Simulation summary

The reaction Cl* + SiMe3(NMe2) → NMe2* + SiMe3Cl (SiMe3(NMe2) = (dimethylamino)trimethylsilane) on (101)-oriented α-cristobalite SiO$_2$ capped with 4.9 Cl atoms per nm² of surface (1.63 nm² surface unit cell, gas-phase pressure of 10 Pa) was studied in transition-state theory on ωB97M-V//r²SCAN+rVV10 (remark: r2SCAN+rVV10 missed its lab check on sticking probabilities), where its log10 of the net rate per site in s⁻¹, ignoring competing reactions (150 °C) equals -18.3, its log10 of the net rate per site in s⁻¹, ignoring competing reactions (250 °C) equals -15.4, its log10 of the net rate per site in s⁻¹, ignoring competing reactions (350 °C) equals -13.5 and its log10 of the net rate per site in s⁻¹, ignoring competing reactions (450 °C) equals -12.0.
The reaction N-H* + GeH4 → N-GeH3* + H2 on amorphous Si3N4 with 4.3 NH2 and 4.3 NH per nm² (1.16 nm² cell, gas at 10 Pa) was studied in transition-state theory on HSE06-D3(BJ)//r²SCAN+rVV10 (remark: r2SCAN+rVV10 missed its lab check on sticking probabilities; its edge-sharing tetrahedra may be unusually reactive; one patch of a glass that a learned potential made; the slab has a lower form), where its log10 of the net rate per site in s⁻¹, ignoring competing reactions (150 °C) equals -16.7, its log10 of the net rate per site in s⁻¹, ignoring competing reactions (250 °C) equals -13.4, its log10 of the net rate per site in s⁻¹, ignoring competing reactions (350 °C) equals -11.1 and its log10 of the net rate per site in s⁻¹, ignoring competing reactions (450 °C) equals -9.4.
Within transition-state theory on HSE06-D3(BJ)//r²SCAN+rVV10, the reaction Ru(dmbd)(CO)2* + H2 → Ru(dmbd)(CO)2(H2) (which leaves the surface) on amorphous Al2O3 with 7.2 OH per nm², carrying the product of Ru(dmbd)(CO)3 → Ru(dmbd)(CO)2* + CO (1.11 nm² cell, gas at 10 Pa) (remark: not checked against measurements; one patch of a glass that a learned potential made; the slab has a lower form) is found to have a log10 of the net rate per site in s⁻¹, ignoring competing reactions (150 °C) of -3.9, a log10 of the net rate per site in s⁻¹, ignoring competing reactions (250 °C) of -2.3, a log10 of the net rate per site in s⁻¹, ignoring competing reactions (350 °C) of -1.2 and a log10 of the net rate per site in s⁻¹, ignoring competing reactions (450 °C) of -0.5.
Within transition-state theory on r²SCAN+rVV10, the reaction Si(nPr)(OMe)3 → SiC5H13O2* + CH2O* + H* (in which further bonds part too; Si(nPr)(OMe)3 = trimethoxy(propyl)silane) on bare Mo(110) slab (1.12 nm² surface unit cell, gas-phase pressure of 10 Pa) (remark: this method missed its lab check on sticking probabilities; other bonds change too; the adsorbed molecule has a nearly broken bond; with estimated vibrations) is found to have a log10 of the net rate per site in s⁻¹, ignoring competing reactions (150 °C) of 4.3, a log10 of the net rate per site in s⁻¹, ignoring competing reactions (250 °C) of 4.3, a log10 of the net rate per site in s⁻¹, ignoring competing reactions (350 °C) of 4.2 and a log10 of the net rate per site in s⁻¹, ignoring competing reactions (450 °C) of 4.2.
Within transition-state theory on optB88-vdW//r²SCAN+rVV10, the reaction Hf(NMe2)4 → Hf(NMe2)3* + NMe2* (Hf(NMe2)4 = tetrakis(dimethylamido)hafnium) at a full inhibitor layer of ethanol (bound by EtOH → C2H5O* + ½ H2; 5.7 per nm²) on bare Ru(0001) slab (1.57 nm² surface unit cell, gas-phase pressure of 10 Pa) (remark: not checked against measurements; from a constrained structure, not a true saddle; the final products' energy is unknown; the inhibitors move aside, over an unknown barrier; with estimated vibrations) is found to have a log10 of the net rate per site in s⁻¹, ignoring competing reactions (150 °C) of -30.7, a log10 of the net rate per site in s⁻¹, ignoring competing reactions (250 °C) of -26.1 and a log10 of the net rate per site in s⁻¹, ignoring competing reactions (350 °C) of -22.9.
The reaction O-[C6H11]* + HfCp(NMe2)3 → O-Hf(C5H5)(NMe2)2* + [C6H11]NMe2 (HfCp(NMe2)3 = (cyclopentadienyl)tris(dimethylamido)hafnium) at a full inhibitor layer of 3-hexyne (bound by hexyne + H* → C6H11*; 2.5 per nm²), less one molecule per cell, on amorphous HfO2 with 6.7 OH per nm² (1.19 nm² cell, gas at 10 Pa) was studied in transition-state theory on r²SCAN+rVV10 (remark: not checked against measurements; an unconfirmed saddle; one patch of a glass that a learned potential made; with estimated vibrations), where its log10 of the net rate per site in s⁻¹, ignoring competing reactions (150 °C) equals -10.1, its log10 of the net rate per site in s⁻¹, ignoring competing reactions (250 °C) equals -8.9 and its log10 of the net rate per site in s⁻¹, ignoring competing reactions (350 °C) equals -8.1.
The reaction [CH3O3S]* + Hf(NMe2)4 → NMe2* + [CH3O3S]Hf(NMe2)3* (Hf(NMe2)4 = tetrakis(dimethylamido)hafnium) at a full inhibitor layer of methanesulfonic acid (bound by MeSO3H → CH3SO3* + ½ H2; 6.1 per nm²) on bare W(110) (1.48 nm² cell, gas at 10 Pa) was studied in transition-state theory on rev-vdW-DF2//r²SCAN+rVV10 (remark: not checked against measurements; an inhibitor lifts off the surface, over an unknown barrier; from a constrained structure, not a true saddle; includes a rearrangement of the surface; the final products' energy is unknown; with estimated vibrations), where its log10 of the net rate per site in s⁻¹, ignoring competing reactions (150 °C) equals -83.3, its log10 of the net rate per site in s⁻¹, ignoring competing reactions (250 °C) equals -68.7 and its log10 of the net rate per site in s⁻¹, ignoring competing reactions (350 °C) equals -58.7.
Within transition-state theory on rev-vdW-DF2//r²SCAN+rVV10, the reaction F* + BuSH → SBu* + HF (BuSH = butanethiol) on F-terminated TiN(111) (a full F monolayer on the sites of the next N layer) (0.93 nm² surface unit cell, gas-phase pressure of 10 Pa) (remark: this method missed its lab check on sticking probabilities) is found to have a log10 of the net rate per site in s⁻¹, ignoring competing reactions (150 °C) of -17.4, a log10 of the net rate per site in s⁻¹, ignoring competing reactions (250 °C) of -14.4, a log10 of the net rate per site in s⁻¹, ignoring competing reactions (350 °C) of -12.3 and a log10 of the net rate per site in s⁻¹, ignoring competing reactions (450 °C) of -10.8.